1. Cd2Ge2AsP3 (C2), +2% uniaxial strain along [100]: r²SCAN E_strain 2.257 meV atom⁻¹, stress along the uniaxial loading direction (positive for tension) 1.584 GPa
2. monoclinic Au2Rb5CsBr4 (C2/m), (001)-plane biaxial strain: -1.5%: r²SCAN volume 42.4 Å3/atom
3. tetragonal CoMo (P4/mmm), fixed MoIr cell: HSE12s total magnetic moment per atom 0.97 Bohr magnetons per atom
4. Hf3WAl2 (P-3m1): MACE-MPA-0 (machine-learned potential) elastic stiffness coefficient c44 69.74 GPa, ν_VRH 0.298, longitudinal acoustic velocity (polycrystalline average) 4.712 km/s, polycrystalline transverse sound velocity 2.526 km/s, elastic-constant Debye temperature TD 318.8 K